Simulation summary

Formula & System & Functional & Remark & Result \\
\hline
(0001) face of ruthenium with 25% of its hcp hollows filled by oxygen in a 2×2 superstructure & C atom (in CO; bonded to O, and to Ru of the surface) of reacted W(CO)6 (split into C5O5W (on Ru) and CO (on Ru)), adsorbed at a surface density of 0.99 × 10¹⁴ per cm² & r2SCAN ΔSCF on r2SCAN+rVV10 geometries & its lab check passed, but had no case like this; other products may be lower & binding energy E$_b$ of the carbon 1s level with respect to the Fermi energy after calibration to one experimental line 285.60 eV \\
one tungsten atom on free-standing monolayer 1H-TaS$_2$ with oxygen in place of one sulfur of the upper face & at the energy maximum along the penetration reaction coordinate & rev-vdW-DF2 & - & z − z$_{mid}$, with z$_{mid}$ the mid-plane of the sheet -0.30 Å; QTAIM charge of W 1.00 e; Hirshfeld spin moment of W 0.00 μB; net magnetic moment (spin) 0 μB; nearest-neighbour W–O distance 1.98 Å; nearest-neighbour W–S distance 2.26 Å \\
protolysis reaction AlF$_3$(g) + HN(CH$_3$)$_2$(g) → Al(N(CH$_3$)$_2$)F$_2$(g) + HF(g) & - & collision-limit rate theory on ωB97M-V//ωB97X-D3(BJ) & this method missed its lab check on rates; no saddle was found, and the real rate may be far lower; the pair may be trapped as a complex & upper bound on log10(reaction probability per collision) at 100 °C (high-pressure limit) -11.6; upper bound on log10(reaction probability per collision) at 200 °C (high-pressure limit) -9.4; upper bound on log10(reaction probability per collision) at 300 °C (high-pressure limit) -7.8; upper bound on log10(reaction probability per collision) at 400 °C (high-pressure limit) -6.8 \\
antipolar orthorhombic (Pbca) HfO2 with Zr on 25% of the cation sites, with the dopants filling adjacent cation planes in turn, normal to the polar phase's a axis & supercell of Hf$_{24}$Zr$_8$O$_{64}$, σ$_{ij}$ = 0 for all components & HSE06 on r2SCAN+rVV10 geometries & - & calculated bandgap (counting any defect levels) 5.79 eV \\